{"formula": "WS2 doped to 10^20.4 cm⁻³ with niobium and grown at 950 °C with the anion chemical potential a fraction 0.85 of the way from the anion-poor to the anion-rich limit", "xc": "VASP (PBEsol)", "remark": "an upper limit", "log10 of the compensating charge density in e/cm³": 12}